Calculated properties

We ran r2SCAN meta-GGA on interstitially incorporated Sb in amorphous WN (seeded in the largest open-volume sites and relaxed, site-averaged) (remark: a learned potential made the glass) and found that its net atomic charge of Sb at its resting site from Bader analysis is 0.16 e, its atomic volume of Sb at its relaxed site from Bader analysis is 20.6 Å3, its magnetic moment of Sb at its equilibrium site is 0.0 μ_B and its separation of the antimony atom from its closest neighbor in the relaxed state is 2.52 angstrom. When antipolar orthorhombic (Pbca) HfO2 with Yb on 18.8% of the cation sites and compensating vacancies on 4.69% of the O sites (stress-free, one quasi-random Hf26Yb6O61 cell) is calculated with DFT-LDA (remark: not checked against measurements; the antipolar phase is strongly distorted), the shortest lattice parameter of the pseudocubic cell is 5.023 angstrom, the bpc (apc ≤ bpc ≤ cpc) is 5.061 angstrom and the longest edge of the pseudocubic cell is 5.143 angstrom. When the CoSi₂(001)/Pca2_1-Hf₀.₅Zr₀.₅O₂(001)/CoSi₂(001) junction in short circuit with Si termination of both electrodes (monodomain ordered-alloy film 10 cation layers thick, fluorite-type CoSi₂ strained into registry with it, atomically sharp interfaces, cubic fluorite taken as zero polarization) is calculated with HSE06 band edges on the r2SCAN+rVV10 line-up (remark: this method missed its lab check; the electrode is strained by up to 5.1%), the conduction-band offset from the electrode Fermi level (P away from the interface) is 1.98 eV, the n-type SBH (polarization into the interface) is 1.93 eV, the hole barrier Φh at the interface with negative bound polarization charge is 3.76 eV and the hole barrier height for polarization directed toward the interface is 3.81 eV. We ran r2SCAN meta-GGA on interstitial N in Dy2O3 (Ia-3) and found that its Bader charge of the N atom in charge state +3 is 0.41 e, its Bader charge of the N atom in charge state +2 is 0.08 e, its Bader charge of the N atom in charge state 0 is -0.70 e and its Bader charge of the N atom in charge state -1 is -1.11 e. We ran ωB97M-V/SMD//B3LYP-D4 on Si–C bond cleavage in the SiC or SiCO cluster model Si(OH)₃-CH₂SiH₃ by HF₂⁻ in aqueous solution (1 M etchant, 3 more waters treated explicitly, associative channel) (remark: this method missed its lab check) and found that its free energy of activation ΔG_act (25 °C, max. rise from reactants or any prior minimum) is 142.9 kJ mol⁻¹, its log10 of the reaction rate per bond in 1/s from the Eyring equation at 25 °C with 1 M etchant is -12.2 and its log10 of the bimolecular Eyring rate constant per bond (L mol⁻¹ s⁻¹, 25 °C, dilute limit) is -12.2. We ran r2SCAN+rVV10//rev-vdW-DF2 on the reaction Al(CH3CH(CH2)CH3)2* → Al(CH3CH(CH2)CH3)* + CH3CH(CH2)CH3* on Al-terminated RuAl(100) (remark: this method puts whole depositions too far uphill) and found that its reaction energy at infinite separation of the adsorbed species is 0.58 eV. When a Hf atom (in C4H12HfO4; bonded to 4 O, and to Ge of the surface) of reacted Hf(OMe)4 (inserted into a surface Ge-Si bond) on Si₀.₅Ge₀.₅(100)(2×1) surface with one hydrogen atom bonded to each end of every dimer (surface coverage 0.82 nm⁻²) is calculated with r2SCAN on r2SCAN+rVV10 geometries (remark: one random arrangement of the alloy; other products may be lower), the Q_Bader of Hf (ground state) is 2.42 e, the QTAIM charge of Hf in the presence of the core hole, including the hole's charge is 2.38 e and the increase in the adsorbate's Bader electron population with the core hole (an overestimate of the charge transfer) is 0.47. We ran PBE0-D3(BJ)//ωB97X-D3(BJ) on electron-impact ion-pair formation of Nb⁺ and Cl⁻ from gas-phase NbCl (remark: not checked against measurements; an atom's spin-orbit lowering may be too small) and found that its Eth (thermochemical, 0 K) is 7.81 eV. When HfI4 adsorbed on a full inhibitor layer of acetylacetone (enol) (bound by Hacac → C5H7O2* + ½ H2; 2.5 per nm²) on bare Ru(0001) (1.57 nm² cell) is calculated with transition-state theory on rev-vdW-DF2//r2SCAN+rVV10 (remark: not checked against measurements; with estimated vibrations), the Arrhenius activation energy Ea,des for desorption of the intact molecule, T = 250 °C is 0.54 eV, the log10 k_des (k_des in s⁻¹) for desorption of the intact molecule at 150 °C is 11.3 and the log10 k_des (k_des in s⁻¹) for desorption of the intact molecule at 250 °C is 12.6. When tetrakis(tert-butoxo)hafnium adsorbed on amorphous TiO2 with 4.1 OH per nm² (1.46 nm² cell) is calculated with transition-state theory on optB88-vdW//r2SCAN+rVV10 (remark: not checked against measurements; crowded by its periodic images; one patch of a glass that a learned potential made), the Arrhenius activation energy Ea,des for desorption of the intact molecule, T = 250 °C is 2.55 eV, the log10 k_des (k_des in s⁻¹) for desorption of the intact molecule at 150 °C is -8.4, the log10 k_des (k_des in s⁻¹) for desorption of the intact molecule at 250 °C is -2.6, the log10 k_des (k_des in s⁻¹) for desorption of the intact molecule at 350 °C is 1.3 and the log10 k_des (k_des in s⁻¹) for desorption of the intact molecule at 450 °C is 4.1. When SiFI₃ adsorbate on Ni-terminated δ-Ni₂Si(100) (lattice axes b < a < c) is calculated with rev-vdW-DF2 (remark: this method missed its lab check), the energy of adsorption (negative = exothermic) is -1.79 eV and the formation energy referenced to gas-phase HF, SiH₄, HI and H₂ is -4.96 eV. When the reaction Zn-O + HF → Zn-F + H-O of one molecule with one Zn-O bond in amorphous-phase InGaZnO₄ (at a representative 1.99 Å Zn–O bond, attacked Zn coordinated by 4 O, leaving O by 3 Zn and 1 In at 107°, 108° and 126° to the bond) is calculated with r2SCAN+rVV10 (remark: a learned potential made the glass; other bonds change too; the molecule falls apart with no barrier), the ZPE correction to ΔE_rxn (relative to the separated gas molecule and glass) is 0.12 eV. We ran optB88-vdW//rev-vdW-DF2 on CH₃O/CoSi₂(111) adlayer system with Si termination (in-plane cell area 1.12 nm²) (remark: not checked against measurements) and found that its average formation energy ΔE_form per adsorbed species at 0.9 adsorbates/nm², with gaseous CH₄, H₂O and H₂ as references is 0.20 eV. We ran DFT (PBEsol) on Mo substituting for Si at the asymmetric 60° grain boundary (-9 3 4)/(-5 -1 20) in C11b MoSi2 (antisite coverage 3.32 atoms/nm², most stable arrangement identified) (remark: not checked against measurements) and found that its mean segregation energy per antisite atom (segregated state minus substitutional state in bulk MoSi₂) is -3.43 eV. When the splitting of an adsorbed H₂ molecule into 2 H adatoms on F-precovered Mo(110), F coverage 7.1 nm⁻² (in-plane cell area 1.12 nm²) is calculated with rev-vdW-DF2 (remark: this method missed its lab check on clean surfaces' barriers; the layer rearranges into a higher form than its reference, and a lower one may exist; the saddle has no imaginary mode on a rigid slab; the saddle is mainly another motion than the bond's breaking), the Ea from the adsorbed reactant is 0.08 eV. When O at the Σ11 (113)[1-10] symmetric tilt grain boundary of fcc Cu (one solute per 0.85 nm² of boundary area) is calculated with DFT (PBEsol) (remark: the same calculation in r2SCAN missed its lab check), the min E_seg vs. interstitial solute in bulk Cu (E_seg < 0: segregation favored) is -0.74 eV.